When orthorhombic CoNi2Cu4 (Imm2, no. 44) is calculated with PBE, the a is 2.504 angstrom, the unit cell dimension b is 3.636 angstrom, the lattice parameter c is 17.66 angstrom, the D_calc is 8.893 g/cc, the nearest-neighbor distance averaged over all atoms is 2.483 angstrom and the min. Co–1NN distance is 2.472 angstrom.
When monoclinic YScGa2N4 (P2/m, no. 10) is calculated with PET-OMat-S (machine-learned potential), the formation energy per atom is -0.88 eV per atom.
When RbAlO2 (Fd-3m) is calculated with PBE, the theoretical energy band gap is 3.36 eV.
When trigonal ordered Cd0.5Hg0.5S0.5Te0.5 (P3m1, no. 156) (+1.6% equibiaxial strain in (0001)) is calculated with Stillinger-Weber (force field), the strain energy per atom is 4.263 meV atom⁻¹ and the mean in-plane normal stress in the tension-positive convention is 1.469 GPa.